First-principles data

At the r²SCAN with half a core hole level, an O atom (neighbours Ga at 1.87 Å (which has 4 O), Zn at 1.89 Å (4 O), In at 2.12 Å (5 O)) in amorphous InGaZnO4 of low density (5.24 g/cm³) (defect-free, quenched sample 1, 1 eV broadening, energy scale calibrated to ZnO's measured peak) (remark: such values missed their lab check; a learned potential made the glass) shows an onset of the O K-edge absorption (where the cross-section reaches 0.25 Mb) of 531.79 eV, a centroid of the O K-edge absorption (over 528 to 548 eV) of 538.96 eV, a peak energy of the O K-edge absorption (1st of 3 peaks) of 533.7 eV, a peak energy of the O K-edge absorption (2nd of 3 peaks) of 538.7 eV and a peak energy of the O K-edge absorption (3rd of 3 peaks) of 545.5 eV.